Calculated properties

When a surface Al atom (bonded to 3 O, and to Cl of the adsorbate; 0.5 Å above the adsorbate-free surface's top heavy atom; one of 2 alike) beside reacted SiCl2 (split into Si (on O) and 2 × Cl (on Al)) on clean (0001)-oriented α-Al2O3 surface (surface coverage 0.73 nm⁻²) is calculated with HSE06 ΔSCF on r2SCAN+rVV10 geometries (remark: its lab check passed, but had no case like this; other products may be lower), the Al 2p3/2 BE shift from the substrate signal is -0.29 eV.